DFT results

## ordered Cs0.75Na0.25Te (space group Immm, no. 71), +0.8% uniaxial strain along [001]
r2SCAN results
E_strain: 0.173 meV per atom
applied uniaxial stress (σ > 0 for tension): 0.172 GPa

## Cu2ZnGeTe4 (space group Ama2, no. 40), +0.75% uniaxial strain along [010]
r2SCAN results
cell parameter a: 8.527 Å
cell length b: 8.595 Å
c-axis lattice parameter: 11.92 Å
mass per unit volume: 5.898 g/cc
mean nearest-neighbour distance: 2.581 Å
minimum first-shell coordination distance d_min of Zn: 2.627 Å
experiment: unstrained Cu2ZnGeTe4 (stannite, I-42m): density 6.067 g/cm³ (300 K, X-ray)

## FrRb2TaTe4 (space group P-42c, no. 112), P222 order with 33% unlike pairs
r²SCAN+rVV10 results
remark: doubtful: it includes the strain energy of another functional's geometry
E − E(I-42m ordering): 5.027 meV per atom

## ordered Mg0.2Hg0.8S (space group P3m1, no. 156)
HSE06 results
calculated minimum direct energy gap: 0.720 eV

## Y2Os2CGe2 (space group C2/m, no. 12)
MACE-MPA-0 (machine-learned potential) results
E_form: -0.62 eV atom⁻¹

## spinel magnesium orthogermanate, at 7.5 GPa
WC results
calculated E_gap: 3.68 eV
experiment: Mg2GeO4 (spinel, Fd-3m): optical gap 5.1 eV (film, spectroscopic ellipsometry)

## BAl6P6Sb (space group R3m, no. 160)
PET-OMAD-S (machine-learned potential) results
compression modulus: 81 GPa

## tetragonal SrCuO2
r2SCAN results
elastic constant C13: 48.33 GPa
elastic constant C33: 180.5 GPa
elastic constant C44: 55.31 GPa
Voigt-Reuss-Hill Poisson ratio ν_VRH: 0.253
polycrystalline longitudinal sound velocity: 6.211 km/s
polycrystalline transverse sound velocity: 3.574 km/s

## Ti3S4SeTe (space group P3m1, no. 156), at 2 GPa
r²SCAN+D3(BJ) results
mean atomic volume: 19.7 A^3/atom

## In3CuO (space group P4/mbm, no. 127)
r²SCAN-L results
calculated E_gap: 0.00 eV

## Ba2RuPbS6 (space group P4/mmm), at 4 GPa
HSE06 results
total magnetic moment per atom: 0.31 μ_B/atom

## Nb5Ru (space group P4/mmm, no. 123)
r2SCAN results
DOS near EF (about ±0.2 eV): 0.734 states/eV per atom

## Sn3Si4C5 (space group P3m1, no. 156)
MACE-MPA-0 (machine-learned potential) results
lowest zone-center optical phonon frequency (negative if imaginary): 29.75 cm^-1

## N (space group P42/mnm)
vdW-DF results
mean atomic volume: 20.5 A^3/atom

## Ti4GaSiC2 (space group P-6m2, no. 187)
AM05 results
DOS near EF (about ±0.2 eV): 0.356 states/eV per atom

## Na2NiSnO4 (space group P2/m), spins up-up-down
HSE06 results
calculated E_gap: 3.18 eV